{"formula": "Cl atom loss from gaseous AlCl2(AsH3) to form AlCl(AsH3)", "xc": "ωB97M-V//ωB97X-D3(BJ)", "remark": "not checked against measurements", "bond dissociation energy at 0 K [eV]": 3.13}
{"formula": "the gas-phase dissociation ZnH(SH) → Zn(SH) + H", "xc": "ωB97M-V//ωB97X-D3(BJ)", "remark": "not checked against measurements", "bond dissociation energy at 0 K [eV]": 3.37}